Computed values

Crystal, System, Theory, Remark, Result
"amorphous HfO2 with 6.7 OH per nm², then modified (added HF: 1.7 per nm²)", "recoil ejection of HfF(OH) from the surface, single trajectory, 10.69 eV kick to the whole HfF(OH) group along the outward normal (4 Hf-O surface bonds, Hf 2.06 Å below the topmost atom), 1.19 nm² cell at 0 K, fragment taken as the kicked atoms with the ligands they carried, less any lost on the way", r2SCAN molecular dynamics, "may be off, as the trajectory didn't conserve energy well; a learned potential made the glass", E⊥ of the departing fragment at 17.8 fs 8.69 eV; E⊥ of the departing fragment at 37.3 fs 5.38 eV; E⊥ of the departing fragment at 64.3 fs 2.23 eV; E⊥ of the departing fragment at 106.3 fs 1.36 eV; E⊥ of the departing fragment at 155.8 fs 0.97 eV; E⊥ of the departing fragment at 210.41 fs 0.97 eV
α-quartz SiO2(0001) with 9.7 F per nm², "recoil ejection of SiF2 from the surface, single trajectory, 17.83 eV kick to the whole SiF2 group along the outward normal (2 Si-O surface bonds, Si 1.29 Å below the topmost atom), 1.44 nm² cell at 0 K, fragment taken as the kicked atoms with the ligands they carried, less any lost on the way", r2SCAN molecular dynamics, "may be off, as the trajectory didn't conserve energy well", E⊥ of the departing fragment at 7.5 fs 15.13 eV; E⊥ of the departing fragment at 16.46 fs 10.20 eV; E⊥ of the departing fragment at 26.15 fs 5.85 eV; E⊥ of the departing fragment at 42.21 fs 1.57 eV; E⊥ of the departing fragment at 79.44 fs 0.30 eV; E⊥ of the departing fragment at 157.06 fs 0.12 eV
rearranged form of bare β-Si3N4(0001), "recoil ejection of Si from the surface, kick along the outward normal to the Si atom, which has 3 Si-N bonds to the surface and lies 0.66 Å below the highest atom, 1.50 nm² cell at 0 K, one trajectory after a recoil of 17.81 eV, the departing fragment being the kicked atoms with any ligands that hung on them, less any that have broken away", r2SCAN molecular dynamics, -, E⊥ of the departing fragment at 4.96 fs 15.85 eV; E⊥ of the departing fragment at 10.27 fs 14.06 eV; E⊥ of the departing fragment at 14.92 fs 12.62 eV; E⊥ of the departing fragment at 20.92 fs 10.17 eV; E⊥ of the departing fragment at 27.77 fs 7.27 eV; E⊥ of the departing fragment at 34.46 fs 5.13 eV
initially clean Al(111) with 3.6 Br atoms added per nm², "recoil ejection of Br from the surface, kick along the outward normal to the Br atom, which has 1 Br-Al bond to the surface and is outermost, 0.83 nm² cell at 0 K, one trajectory after a recoil of 3.5 eV, the departing fragment being the kicked atoms with any ligands that hung on them, less any that have broken away", r2SCAN molecular dynamics, -, E⊥ of the departing fragment at 21.15 fs 2.77 eV; E⊥ of the departing fragment at 39.6 fs 2.01 eV; E⊥ of the departing fragment at 66.87 fs 1.08 eV; E⊥ of the departing fragment at 107.4 fs 0.20 eV; E⊥ of the departing fragment at 150.17 fs 1.05 eV; E⊥ of the departing fragment at 193.02 fs 0.17 eV
"hydroxylated α-Al2O3(0001), with 15.3 bridging OH per nm², then modified (OH replaced by Cl: 15.3 per nm²)", "recoil ejection of Al2Cl5 from the surface, kick along the outward normal to the group Al2Cl5 as a whole, which has 2 Al-Cl bonds to the surface and whose Al lies 1.71 Å below the highest atom, 1.37 nm² cell at 0 K, one trajectory after a recoil of 3.395 eV, the departing fragment being the kicked atoms with any ligands that hung on them, less any that have broken away", r2SCAN molecular dynamics, -, E⊥ of the departing fragment at 764.02 fs 0.28 eV